DFT results

Q³ α-cristobalite SiO₂(101) surface (4.9 SiOH nm⁻²), band of the rock of SiH2 bonded to I and O (mixed with the twist of SiH2 bonded to I and O; skeletal bend at SiH2 bonded to I and O; one mode per cell) at the reacting site after the step O-H* + SiH2I2 → O-SiH2I* + HI, 1.6 nm² per periodic cell by r2SCAN+rVV10 (remark: the product may have lower forms) -> share of the named motion in the band 61 %
Si(100)-(2×1):H with one H bonded to each Si of every dimer, band of the twist of CH2 bonded to C and Si (mixed with the rock of CH3 bonded to C; the lower in wavenumber of 2 such; one mode per cell) at the reacting site after the step Si-H* + Si(nPr)Cl3 → Si-Si(nPr)Cl2* + HCl, 1.2 nm² per periodic cell by r2SCAN+rVV10 (remark: the product may have lower forms) -> share of the named motion in the band 48 %